Simulation summary

ωB97M-V/SMD//B3LYP-D4 gives the aqueous cleavage of the Si-P bond of SiH2(OH)-PH2 (a cluster model of phosphorus-doped silicon) by acid hydrolysis with H3O⁺ (direct reaction in 1 M etchant without forming an adduct, 3 extra explicit solvent waters) (remark: this method missed its lab check; probably too high, as the hydronium must stay beside the bond) a reactant-complex free energy at 25 °C, referenced to the free reactants of 36.9 kJ mol⁻¹, a ΔG‡ of the first step (H transfer) measured from the separated reactants at 25 °C of 80.6 kJ mol⁻¹, a G(intermediate) − G(separated reactants) with the bond still intact at 25 °C of 58.0 kJ mol⁻¹ and a ΔG of the product complex vs. separated reactants (25 °C) of -35.2 kJ mol⁻¹. LC-ωPBE-D3(BJ)/SMD//B3LYP-D4 predicts that the aqueous cleavage of the Ga-O bond of Ga(OH)2(H2O)-OSn(OH)3 (a cluster model of an oxide of In, Ga, Zn or Sn, such as IGZO or ITO) by acid hydrolysis with H3O⁺ (explicit solvation by 3 extra waters, 1 molar etchant, hydrolytic mechanism) (remark: this method missed its lab check; a structure keeps a stray imaginary mode; includes the metal's uptake of water; the metal may hold too few waters; forms with a further bridge, which can be much lower, were left out) has a reactant-complex free energy at 25 °C, referenced to the free reactants of -68.5 kJ mol⁻¹. ωB97M-V/C-PCM//B3LYP-D4 gives HF2⁻-driven scission of the Hf–O bond of Hf(OH)3–OTi(OH)3, a cluster model of doped or mixed HfO2, in aqueous solution (microsolvated by 3 extra waters, 1 mol/L etchant, metal binds the entering ligand first) (remark: this method missed its lab check; includes the metal's uptake of water; the metal may hold too few waters; forms with a further bridge, which can be much lower, were left out) a reactant-complex free energy at 25 °C, referenced to the free reactants of -84.5 kJ mol⁻¹, a Gibbs free energy of the first transition state (Hf-F bond formation) relative to the separated reactants at 25 °C of -51.0 kJ mol⁻¹, a free energy of the second transition state (formation of the Hf–F bond) relative to the isolated reactants at 25 °C of -95.5 kJ mol⁻¹ and a Gibbs free energy change at 25 °C from the separated reactants to the third transition state (2 H transfers) of -119.6 kJ mol⁻¹. ωB97M-V/SMD//B3LYP-D4 gives the reaction Si(SiH3)F2-SiH3 + F⁻ (Si-Si cleavage, aqueous, Si cluster model) (no additional explicit waters, 1 M etchant, associative pathway) (remark: this method missed its lab check; with so few waters the separated reactants lie too high, so the etchant seems too reactive) a reactant-complex free energy at 25 °C, referenced to the free reactants of 16.3 kJ mol⁻¹, a G_rel of the intermediate (adduct, 25 °C, separated reactants as reference) of -93.5 kJ mol⁻¹ and a ΔG of the product complex vs. separated reactants (25 °C) of -32.3 kJ mol⁻¹. ωB97M-V/C-PCM//B3LYP-D4 predicts that Ti-O bond scission by aqueous OH⁻ in TiF3-OSi(OH)3 (a model cluster for Ti silicate) (explicit solvation by 3 extra waters, 1 molar etchant, hydrolytic mechanism) (remark: this method missed its lab check; includes the metal's uptake of water; the metal may hold too few waters; forms with a further bridge, which can be much lower, were left out) has a reactant-complex free energy at 25 °C, referenced to the free reactants of -125.4 kJ mol⁻¹, a ΔG‡ (Ti–O cleavage, 25 °C, vs. separated reactants) of -93.9 kJ mol⁻¹ and a ΔG of the product complex vs. separated reactants (25 °C) of -108.9 kJ mol⁻¹. DLPNO-CCSD(T)/CBS//B3LYP-D4 plus ωB97M-V/SMD solvation predicts that Si-O bond breaking by acid hydrolysis (H3O⁺, aqueous) in the Si(OSiH3)(OH)2-OSiH3 cluster model of SiO2 (extra explicit waters: 2, etchant: 1 M, mechanism: associative) (remark: this method missed its lab check; probably too high, as the hydronium must stay beside the bond) has a reactant-complex free energy at 25 °C, referenced to the free reactants of 27.4 kJ mol⁻¹, a relative Gibbs energy of TS1 (Si-O bond forming and H transfer, 25 °C, separated reactants taken as zero) of 87.0 kJ mol⁻¹, a G_rel of the intermediate (adduct, 25 °C, separated reactants as reference) of 75.9 kJ mol⁻¹, a G_rel of transition state 2 (H transfer and Si–O bond rupture, 25 °C, zero at the isolated reactants) of 87.9 kJ mol⁻¹ and a ΔG of the product complex vs. separated reactants (25 °C) of 50.5 kJ mol⁻¹. LC-ωPBE-D3(BJ)/SMD//B3LYP-D4 predicts that the aqueous oxidation of the Si-P bond of SiH2(OH)-PH2 (a cluster model of phosphorus-doped silicon) by peracetic acid with HF (1 mol dm⁻³ preassociated etchant, 3 further water molecules treated explicitly, oxidation in more than one elementary step) (remark: this method missed its lab check) has a reactant-complex free energy at 25 °C, referenced to the free reactants of 20.5 kJ mol⁻¹, a G_rel of the intermediate (adduct, 25 °C, separated reactants as reference) of 53.2 kJ mol⁻¹, a relative Gibbs energy of transition state 2 (separated reactants = 0), P–O formation with Si–P and O–O cleavage and 2 H transfers, 25 °C of 100.9 kJ mol⁻¹ and a ΔG of the product complex vs. separated reactants (25 °C) of -422.1 kJ mol⁻¹. r2SCAN-D4/SMD//B3LYP-D4 gives the aqueous cleavage of the Si-N bond of SiCl(OH)2-NHSiH3 (a cluster model of nitride with leftover Cl) by HF with HCl (reactants plus 3 explicit H2O, preformed etchant complex conc. 1 M, associative mechanism) (remark: this method missed its lab check) a reactant-complex free energy at 25 °C, referenced to the free reactants of 16.9 kJ mol⁻¹, a Gibbs free energy of the first transition state (Si-F bond formation) relative to the separated reactants at 25 °C of 41.7 kJ mol⁻¹, a G_rel of the intermediate (adduct, 25 °C, separated reactants as reference) of -24.7 kJ mol⁻¹, a ΔG_TS2 relative to the free reactants (Si-N breaking, T = 25 °C) of -2.4 kJ mol⁻¹ and a ΔG of the product complex vs. separated reactants (25 °C) of -66.0 kJ mol⁻¹. ωB97M-V/C-PCM//B3LYP-D4 predicts that the aqueous cleavage of the Ti-N bond of Ti(OH)3-NHTi(OH)3 (a cluster model of the oxidised surface of a nitride of Ti) by HF2⁻ with NH4⁺ (3 more waters included explicitly, 1 mol dm⁻³ etchant with its components already associated, metal first takes up the new ligand) (remark: this method missed its lab check; includes the metal's uptake of water; the metal may hold too few waters; forms with a further bridge, which can be much lower, were left out) has a reactant-complex free energy at 25 °C, referenced to the free reactants of -32.9 kJ mol⁻¹, a Gibbs free energy of the first transition state (Ti-F bond formation) relative to the separated reactants at 25 °C of -29.3 kJ mol⁻¹, a free energy of intermediate 1 (bond not yet cleaved, new ligand other than water bound to the metal) at 25 °C with respect to the separated reactants of -78.6 kJ mol⁻¹, a free energy of the second transition state (formation of the Ti–F bond) relative to the isolated reactants at 25 °C of -54.4 kJ mol⁻¹, a second-intermediate free energy referenced to the free reactants (bond not yet broken, entering group other than water bonded to the metal, 25 °C) of -101.4 kJ mol⁻¹ and a ΔG of the product complex vs. separated reactants (25 °C) of -164.6 kJ mol⁻¹. PBE0-D3(BJ)/SMD//B3LYP-D4 predicts that the aqueous Si(OH)3-OSi(OH)3 + H3PO4 reaction (Si–O cleavage, SiO2 cluster model) (no additional explicit waters, 1 M etchant, associative pathway) (remark: this method missed its lab check) has a reactant-complex free energy at 25 °C, referenced to the free reactants of -11.5 kJ mol⁻¹, a relative Gibbs energy of TS1 (Si-O bond forming and H transfer, 25 °C, separated reactants taken as zero) of 72.8 kJ mol⁻¹, a G_rel of the intermediate (adduct, 25 °C, separated reactants as reference) of 65.7 kJ mol⁻¹ and a ΔG of the product complex vs. separated reactants (25 °C) of 12.4 kJ mol⁻¹. PBE0-D3(BJ)/SMD//B3LYP-D4 predicts that the aqueous cleavage of the Ti-N bond of Ti(OH)3-NHTi(OH)3 (a cluster model of the oxidised surface of a nitride of Ti) by acetic acid (microsolvated by 3 extra waters, 1 mol/L etchant, metal binds the entering ligand first) (remark: this method missed its lab check; includes the metal's uptake of water; the metal may hold too few waters; forms with a further bridge, which can be much lower, were left out) has a reactant-complex free energy at 25 °C, referenced to the free reactants of -26.0 kJ mol⁻¹, a Gibbs free energy of the first transition state (Ti-O bond formation) relative to the separated reactants at 25 °C of -9.7 kJ mol⁻¹, a ΔG(INT) relative to isolated reactants (bond unbroken, new metal-bound group other than H₂O, T = 25 °C) of -32.0 kJ mol⁻¹ and a ΔG of the product complex vs. separated reactants (25 °C) of -80.5 kJ mol⁻¹. PBE0-D3(BJ)/SMD//B3LYP-D4 predicts that aqueous HF/H3O⁺ cleavage of the Ge–Ge bond in Ge(GeH3)2(OH)–GeH3, a cluster model for germanium (reactants plus 3 explicit H2O, preformed etchant complex conc. 1 M, associative mechanism) (remark: this method missed its lab check) has a reactant-complex free energy at 25 °C, referenced to the free reactants of 2.6 kJ mol⁻¹, a relative Gibbs energy of intermediate 1 (adduct, 25 °C, separated reactants = 0) of 9.9 kJ mol⁻¹, a ΔG(separated reactants → TS2) for Ge–Ge bond cleavage at 25 °C of 150.4 kJ mol⁻¹, a ΔG(IM2) relative to isolated reactants (bond cleaved, new group on central atom, T = 25 °C) of 139.2 kJ mol⁻¹, a Gibbs free energy change at 25 °C from the separated reactants to the third transition state (2 H transfers) of 140.6 kJ mol⁻¹ and a ΔG of the product complex vs. separated reactants (25 °C) of 13.2 kJ mol⁻¹. LC-ωPBE-D3(BJ)/SMD//B3LYP-D4 gives aqueous-phase Si-N cleavage by HF + HCl in Si(NHSiH3)(OH)2-NHSiH3 (SiN cluster model) (reactants plus 3 explicit H2O, preformed etchant complex conc. 1 M, associative mechanism) (remark: this method missed its lab check) a reactant-complex free energy at 25 °C, referenced to the free reactants of 1.1 kJ mol⁻¹, a relative Gibbs free energy of TS1 (Si-F bond forming and 3 H transfers, 25 °C, separated reactants set to zero) of 24.8 kJ mol⁻¹, a G_rel of the intermediate (adduct, 25 °C, separated reactants as reference) of -18.5 kJ mol⁻¹, a ΔG_TS2 relative to the free reactants (Si-N breaking, T = 25 °C) of -2.2 kJ mol⁻¹ and a ΔG of the product complex vs. separated reactants (25 °C) of -64.5 kJ mol⁻¹. ωB97M-V/SMD//B3LYP-D4 gives the attack of H3PO4(aq) that breaks the Si–N bond of SiF3-NHSiH3 (a cluster representing silicon nitride) (extra explicit waters: 2, etchant: 1 M, mechanism: associative) (remark: this method missed its lab check) a reactant-complex free energy at 25 °C, referenced to the free reactants of 28.4 kJ mol⁻¹, a relative Gibbs energy of intermediate 1 (adduct, 25 °C, separated reactants = 0) of 6.2 kJ mol⁻¹, a Gibbs free energy of the second transition state (H transfer) relative to the separated reactants at 25 °C of 24.6 kJ mol⁻¹, a ΔG(separated reactants → adduct Int2) at 25 °C of -10.5 kJ mol⁻¹ and a ΔG of the product complex vs. separated reactants (25 °C) of -45.0 kJ mol⁻¹. LC-ωPBE-D3(BJ)/SMD//B3LYP-D4 predicts that the aqueous cleavage of the Ge-O bond of Ge(OH)3-OGe(OH)3 (a cluster model of GeO2) by F⁻ (2 further explicit waters, etchant at 1 mol/L, associative path) (remark: this method missed its lab check) has a reactant-complex free energy at 25 °C, referenced to the free reactants of -6.0 kJ mol⁻¹, a Gibbs free energy of the first transition state (Ge-F bond formation) relative to the separated reactants at 25 °C of 10.5 kJ mol⁻¹, a G_rel of the intermediate (adduct, 25 °C, separated reactants as reference) of -9.1 kJ mol⁻¹, a ΔG_TS2 relative to the free reactants (Ge-O breaking, T = 25 °C) of 48.3 kJ mol⁻¹ and a ΔG of the product complex vs. separated reactants (25 °C) of -9.4 kJ mol⁻¹. ωB97M-V/C-PCM//B3LYP-D4 gives aqueous In-O scission with Cl⁻ as the etching species (In(OH)2(H2O)-OIn(OH)2(H2O) cluster for In2O3) (microsolvated by 3 extra waters, 1 mol/L etchant, metal binds the entering ligand first) (remark: this method missed its lab check; includes the metal's uptake of water; the metal may hold too few waters; forms with a further bridge, which can be much lower, were left out) a reactant-complex free energy at 25 °C, referenced to the free reactants of -60.4 kJ mol⁻¹, a Gibbs free energy of the first transition state (In-Cl bond formation) relative to the separated reactants at 25 °C of -52.8 kJ mol⁻¹, a ΔG(INT) relative to isolated reactants (bond unbroken, new metal-bound group other than H₂O, T = 25 °C) of -87.4 kJ mol⁻¹ and a ΔG_TS2 relative to the free reactants (In-O breaking, T = 25 °C) of -46.2 kJ mol⁻¹.